{"formula": "Zr4WGe3", "sg": "I4/mcm", "xc": "DFT (PBEsol)", "density of states N(E) averaged over approximately E_F ± 0.4 eV [states/eV per atom]": 0.594}
{"formula": "W5CoRu5Pt", "sg": "Imm2", "xc": "DFT-LDA", "density of states N(E) averaged over approximately E_F ± 0.4 eV [states/eV per atom]": 0.874}
{"formula": "Ge5Si7C4", "sg": "Pm", "case": "at 20 GPa", "xc": "revTPSS", "density of states N(E) averaged over approximately E_F ± 0.4 eV [states/eV per atom]": 0.119}
{"formula": "Ca2Cu6P5", "sg": "I4/mmm", "case": "-2.4% biaxial strain in the (001) plane, other dimensions held", "xc": "DFT (PBEsol)", "density of states N(E) averaged over approximately E_F ± 0.4 eV [states/eV per atom]": 0.195, "elastic strain energy [meV per atom]": 14.58, "mean in-plane stress σ_∥ (positive = tensile) [GPa]": -6.694}
{"formula": "Fe13Ge3", "sg": "Pm-3m", "case": "-1.5% uniaxial strain along [110]", "xc": "DFT (PBEsol)", "density of states N(E) averaged over approximately E_F ± 0.4 eV [states/eV per atom]": 0.976, "spin polarization near the Fermi level [%]": -0.14, "maximum spin magnetic moment on a single atom [μ_B]": 2.482, "elastic strain energy [meV per atom]": 1.579, "longitudinal stress in uniaxial tension (+) or compression (−) [GPa]": -3.002}
{"formula": "WVRe2Te8", "sg": "Imm2", "xc": "DFT-LDA", "remark": "doubtful: the average over energy may be far from the value at the Fermi level itself, and can even change the other way", "density of states N(E) averaged over approximately E_F ± 0.4 eV [states/eV per atom]": 0.611}
{"formula": "Au8Cd3", "sg": "C2/m", "case": "on the lattice of Au8Ag3", "xc": "DFT (PBEsol)", "density of states N(E) averaged over approximately E_F ± 0.4 eV [states/eV per atom]": 0.277}
{"formula": "C10H6Br2AgI4N2", "sg": "P-1", "xc": "MVS", "remark": "doubtful: the average over energy may be far from the value at the Fermi level itself, and can even change the other way", "density of states N(E) averaged over approximately E_F ± 0.4 eV [states/eV per atom]": 0.113}
{"formula": "Sn6Ge5Si", "sg": "P3m1", "case": "-2.4% biaxial strain in the (0001) plane", "xc": "DFT-LDA", "density of states N(E) averaged over approximately E_F ± 0.4 eV [states/eV per atom]": 0.204}
{"formula": "TaPt3Se8", "sg": "C2/m", "case": "-0.8% uniaxial strain along [001]", "xc": "HSE06+D3(BJ)", "density of states N(E) averaged over approximately E_F ± 0.4 eV [states/eV per atom]": 0.224, "elastic strain energy [meV per atom]": 0.436, "longitudinal stress in uniaxial tension (+) or compression (−) [GPa]": -0.866}
{"formula": "Co2PtCu8", "sg": "C2/m", "xc": "DFT (r2SCAN)", "density of states N(E) averaged over approximately E_F ± 0.4 eV [states/eV per atom]": 0.473, "spin polarization near the Fermi level [%]": -37.22, "maximum spin magnetic moment on a single atom [μ_B]": 1.936}
{"formula": "V3Zn", "sg": "Pm-3m", "case": "spins ferromagnetic", "xc": "DFT-LDA", "density of states N(E) averaged over approximately E_F ± 0.4 eV [states/eV per atom]": 1.270, "maximum spin magnetic moment on a single atom [μ_B]": 0.000}
{"formula": "MnAgCu2", "sg": "R-3m", "case": "at 5 GPa", "xc": "DFT (r2SCAN)", "density of states N(E) averaged over approximately E_F ± 0.4 eV [states/eV per atom]": 0.322, "maximum spin magnetic moment on a single atom [μ_B]": 4.043}
{"formula": "NiSn4", "sg": "P3121", "xc": "DFT (PBEsol)", "density of states N(E) averaged over approximately E_F ± 0.4 eV [states/eV per atom]": 0.445, "G_H [GPa]": 25.94, "Young's modulus (Voigt–Reuss–Hill average) [GPa]": 69.46, "elastic constant C11 [GPa]": 103.2, "elastic constant C12 [GPa]": 58.05, "elastic constant C13 [GPa]": 51.18}
{"formula": "CuSbAs", "sg": "P213", "case": "at 1 GPa", "xc": "MS1", "density of states N(E) averaged over approximately E_F ± 0.4 eV [states/eV per atom]": 0.395}
{"formula": "Mn5Pt4Au", "sg": "P4/mmm", "case": "no spin", "xc": "MVS", "density of states N(E) averaged over approximately E_F ± 0.4 eV [states/eV per atom]": 1.761}